Simulation summary

Within r2SCAN+D3(BJ), a neutral zirconium vacancy (V(Zr)) (next to 6 Se) in Zr3Se2Te4 (space group P-3m1, #164) (36-atom simulation cell, with respect to the elemental phases) is found to have a defect formation energy of 7.70 eV. A slab cut parallel to the (110) plane of Ta2NbRu2Cu (approx. thickness 8 Å, Ir instead of the outermost Ru) was studied in HSE06, where its D(E) averaged from about 0.2 eV below to about 0.2 eV above E_F equals 0.447 states/eV per atom. Within MS1, bromine incorporated on the selenium sublattice (Br(Se)) (site 2 of 2) in Pb8S3Se4Te (space group P4/mmm, #123) (substitution level 1/8) (remark: doubtful: it includes the strain energy of another functional's geometry) is found to have a substitutional energy of 0.40 eV. Within HSE06, the (110) surface of Zr5Fe4Co (space group P4/mmm) (4.4 Å film) is found to have a D(E) averaged from about 0.2 eV below to about 0.2 eV above E_F of 0.470 states/eV per atom, a DOS spin polarization near E_F of -22.58 % and a largest atomic spin magnetic moment of 2.906 μ_B. Within r2SCAN, LaMn2BSi2 (space group P4/mmm) (remark: doubtful: the cell may not be fully relaxed) is found to have a lattice parameter a of 3.992 Å and a cell length c of 5.509 Å. Within r2SCAN, a neutral mercury vacancy (V(Hg)) in HgZnTe2 (space group Pna21, #33) (32-atom simulation cell, with respect to the elemental phases) is found to have a defect formation energy of 1.80 eV. The (001) surface of Ba2InO4 (space group I4/mmm) (13.2 Å film) was studied in PBEsol, where its surface energy γ equals 0.54 J/m^2. The (100) facet of Nb4Ru5Co (space group C2/m, #12) (t_film = 13.3 Å) was studied in HSE06, where its work function Φ equals 3.57 eV. Within HSE06, Ti substituting for Hf in Heusler HfNi2Al (space group Fm-3m) (1 in 8) is found to have a D(E) averaged from about 0.4 eV below to about 0.4 eV above E_F of 0.494 states/eV per atom. Within r2SCAN+rVV10, a neutral Cs vacancy in CsZnAs (space group P-6m2) (36-atom cell) is found to have a calculated widest DOS gap near the Fermi level E_F of 0.871 eV and a calculated highest occupied to lowest unoccupied eigenvalue gap of 0.000 eV. Rh3In (space group I4/mmm, #139) was studied in MS0 (remark: doubtful: it includes the strain energy of another functional's geometry), where its E_form equals -0.18 eV/atom. The (11-20) facet of LaAuAs (space group P3m1, #156) (t_film = 8.8 Å) was studied in r2SCAN (remark: doubtful: it includes the strain energy of another functional's geometry), where its surface energy γ equals 0.81 J/m^2. ZnTa2O6 (space group Imm2) was studied in PBEsol, where its bulk modulus B_0 equals 185 GPa. The (100) facet of Hf2CuGa2 (space group P4/mbm, #127) (t_film = 12.7 Å) was studied in r2SCAN, where its surface energy γ equals 2.03 J/m^2. Within PBEsol, a neutral nitrogen vacancy (V(N)) (next to 3 Al and 1 Sc) in Sc2GaAl5N8 (space group Cm, #8) (32-atom simulation cell, with respect to the elemental phases) is found to have a defect formation energy of 4.85 eV. Within LDA, Zn8AgSe9 (space group R3m, #160) (well-separated dopants) (remark: doubtful: it includes the strain energy of another functional's geometry) is found to have an energy change ΔE on forming the pair from isolated defects of -0.104 eV. The (11-20) surface of SrPdSb (space group P-6m2) (9.1 Å film) was studied in r2SCAN+D3(BJ)-ATM+SOC, where its work function Φ equals 3.88 eV. Within optPBE-vdW, a neutral cadmium vacancy (V(Cd)) in CdSn2Te3 (space group I4/mmm, #139) (30-atom simulation cell, with respect to the elemental phases) (remark: doubtful: it includes the strain energy of another functional's geometry) is found to have a defect formation energy of 0.66 eV. Within rVV10, a 2D sheet of CaMgSbI (space group R-3m, #166) (2-layer stack) is found to have an electron effective mass m* of 0.27 m₀. Within HSE06, the (010) facet of MgHg4SeTe4 (space group Imm2, #44) (t_film = 9.1 Å) (remark: doubtful: it includes the strain energy of another functional's geometry) is found to have a surface energy γ of 0.17 J/m^2. Silicon incorporated on the boron sublattice (Si(B)) in InAl2BP4 (space group C2, #5) (substitution level 1/6) was studied in PBEsol, where its calculated widest DOS gap near the Fermi level E_F equals 0.284 eV and its calculated highest occupied to lowest unoccupied eigenvalue gap equals 0.000 eV. The (010) facet of Ba5SnS6 (space group C2/m, #12) (t_film = 19.9 Å) was studied in r2SCAN+SOC, where its electron affinity χ equals 1.09 eV. Within HSE06, bismuth incorporated on the silicon sublattice (Bi(Si)) (site 2 of 2) in Co6Hf2ZrSi6 (space group Fmmm, #69) (substitution level 1/18) is found to have a substitutional energy of 4.22 eV. Within HSE06, Ti substituting for Cr in Ca2CrTaO6 (space group C2/m) (1 in 4) (remark: not the ground state; doubtful) is found to have a largest atomic spin magnetic moment of 2.816 μ_B. A neutral zinc vacancy (V(Zn)) in Ag5ZnIn (space group P4/mmm, #123) (28-atom supercell) was studied in HSE06, where its D(E) averaged from about 0.4 eV below to about 0.4 eV above E_F equals 0.287 states/eV per atom. Within BEEF-vdW, a neutral vanadium-on-titanium antisite defect in BaTiV2O8 (space group C2/m, #12) (48-atom supercell) is found to have a total spin moment m_s of the cell of 0.999 μ_B and a largest atomic spin magnetic moment of 0.839 μ_B. Within optB88-vdW, the (100) surface of Lu2Ni2In (space group P4/mbm) (7.2 Å film) (remark: doubtful: it includes the strain energy of another functional's geometry) is found to have a surface energy γ of 1.55 J/m^2. Within r2SCAN, O substituting for F (site 3 of 3) in K3Ni2F7 (space group I4/mmm) (1 in 14) (remark: not the ground state) is found to have a calculated widest DOS gap near the Fermi level E_F of 0.698 eV and a calculated highest occupied to lowest unoccupied eigenvalue gap of 0.509 eV. A neutral O interstitial in Ga8P3As5 (space group R3m) (48-atom cell, from the pure elements) was studied in r2SCAN, where its defect formation energy equals -1.55 eV. A neutral indium-on-arsenic antisite defect (In(As)) (site 2 of 3) in In6As5Sb (space group P-1, #2) (24-atom supercell) was studied in PBEsol, where its D(E) averaged from about 0.4 eV below to about 0.4 eV above E_F equals 0.435 states/eV per atom. Germanium incorporated on the silicon sublattice (Ge(Si)) in HfWSi (space group Pnma, #62) (substitution level 1/8) was studied in r2SCAN, where its substitutional energy equals 0.54 eV. Gallium incorporated on the aluminum sublattice (Ga(Al)) (next to 3 Al, 3 Co, 3 Cu and 2 Ir) in IrCo2Cu2Al5 (space group C2/m, #12) (substitution level 1/15) was studied in rVV10 (remark: doubtful: it includes the strain energy of another functional's geometry), where its substitutional energy equals 0.56 eV.